Calculations on Mo10 Nb3 Ta2 Ti1 [#38] with MACE-MPA-0 (machine-learned potential) yield a mean atomic volume of 16.5 Å³ per atom.